Simulation summary

When PbCdTe2 (C2/m) (-1% (001) biaxial strain) is calculated with PBE, the lattice constant a is 14.66 Å, the lattice constant b is 4.441 Å, the lattice constant c is 7.813 Å, the density is 7.616 g/cm³, the mean distance to the nearest neighbour is 3.100 Å and the shortest distance from Cd to its first shell of neighbours is 3.042 Å. We ran GLLB-SC on Al3As2Sb (Cm) (+3% (001) biaxial strain) and found that its electron effective mass is 0.38 electron masses. When SbAuPdSn (P3m1) is calculated with PBE, the density of states within about 0.2 eV of the Fermi level is 0.418 states/eV per atom and the mean Fermi velocity is 8.440 10⁵ m/s. When SrLaAuSi3 (Amm2) is calculated with PBEsol (remark: doubtful: it includes the strain energy of another functional's geometry), the formation energy is -0.7 eV per atom. We ran r²SCAN on NaBiO2 (C2/c) (remark: without LO-TO splitting) and found that its highest zone-center phonon is 495 cm⁻¹. We ran PET-OMat-S (machine-learned potential) on Sc3BSn (Pm-3m) (+1% uniaxial strain along [111]) (remark: without LO-TO splitting) and found that its highest zone-center phonon is 492 cm⁻¹. We ran PBE+rVV10L on an isolated sheet of Mo2SSe3 (-1% in-plane uniaxial strain perpendicular to the shortest lattice vector) and found that its energy relative to the unstrained cell is 1.140 meV/atom and its uniaxial stress, positive in tension is -1.151 N/m. When Zn2BiBr (R-3m) is calculated with MACE-MPA-0 (machine-learned potential) (remark: doubtful: it relaxed to a cell whose proportions differ from the given one's by over 8%), the formation energy is -0.1 eV per atom. We ran PBE on Pb4SSe3 (P4/mmm) (-4.5% uniaxial strain along [001], other dimensions held) (remark: without LO-TO splitting) and found that its highest zone-center phonon is 211 cm⁻¹. We ran PET-MAD-S 1.6 (machine-learned potential) on ZrTi2MoN4 (R3m) (remark: without LO-TO splitting) and found that its highest zone-center phonon is 566 cm⁻¹. When NbMoV2O8 (Pmmm) is calculated with PBEsol (remark: doubtful: it includes the strain energy of another functional's geometry), the formation energy is -2.3 eV per atom. We ran PET-OMAD-S (machine-learned potential) on Ca2Pb3SnSb2 (P-4m2) (+1.5% shear strain between [110] and [001]) and found that its energy relative to the unstrained cell is 0.398 meV/atom and its shear stress is 0.312 GPa. We ran LDA on HfCrSb2 (P-3m1) (-1% (0001) biaxial strain) and found that its volume is 21 Å³ per atom. We ran PBEsol on NiAg3 (P4/mmm) (under uniaxial strain of -1.5% in the [110] direction) and found that its lattice constant a is 2.798 Å, its lattice constant c is 7.649 Å, its density is 10.60 g/cm³, its mean distance to the nearest neighbour is 2.666 Å, its shortest distance from Ni to its first shell of neighbours is 2.623 Å and its longest distance from Ni to its first shell of neighbours is 2.798 Å. We ran PBEsol on HfZr2TiSi4 (Pmm2) (pressurized to 6 GPa) and found that its volume is 16 Å³ per atom. Measurements on unstrained PbTiO3 (P4mm) find a density of 7.9 g/cm³ (single crystal). Measurements on unstrained PbTiO3 (tetragonal, P4mm) find a = 3.902, c = 4.147 Å. When tetragonal PbTiO3 (P4mm) (-1.5% (001) biaxial strain) is calculated with PBEsol, the lattice constant a is 3.817 Å, the lattice constant c is 4.418 Å, the density is 7.818 g/cm³, the mean distance to the nearest neighbour is 1.984 Å, the shortest distance from Pb to its first shell of neighbours is 2.484 Å and the longest distance from Pb to its first shell of neighbours is 2.772 Å.